DFT results

Formula & System & Method & Remark & Mean strain-clamped static permittivity, electronic plus ionic & Static permittivity normal to the film at fixed strain, with its fourfold axis at about 55° to the film's normal & Lowest principal low-frequency permittivity at constant strain, electronic plus ionic & Intermediate principal static dielectric constant (strain-clamped) & Highest principal static relative permittivity at constant strain \\
\hline
tetragonal (P42/nmc) HfO2 with Ba on 3.12% of the cation sites and compensating vacancies on 1.56% of the O sites & clamped to the polar phase's (111) plane at -2% biaxial strain, in its own lowest orientation, one quasi-random Hf31BaO63 cell & r2SCAN & the same calculation in r2SCAN+rVV10 missed its lab check; the tetragonal cell is distorted, and is tetragonal only on average & 27.6 & 28.8 & 20.4 & 28.7 & 33.7 \\